First-principles data

A sheet of HfNI (space group R-3m) (2 layers) was studied in DFT-LDA, where its ionization potential equals 5.2 eV.
Within GGA-PBEsol, a neutral aluminum vacancy defect (site 2 of 2) in InGa$_{3}$Al$_{2}$N$_{6}$ (space group Cm) (periodic cell with 36 atoms) is found to have a mean outward shift of the defect site's first shell of neighbours of 0.244 Å and a largest shift of a host atom of 0.284 Å.